Calculated properties

Formula, Space group, Theory, Estimated Stokes shift of Ce³⁺ [eV], Estimated width of each of Ce³⁺'s two emission bands at 300 K [meV]
Cs3Y2I9, "C2/c, #15", an estimate of Ce³⁺'s light (r2SCAN+U ΔSCF and a learned potential's force constants), 0.37, 231